{"compound": "monoclinic O6PrSbSr2", "space_group": "P2_1/c", "method": "HSE06", "remark": "4f levels left out", "computed electronic band gap [eV]": 5.48}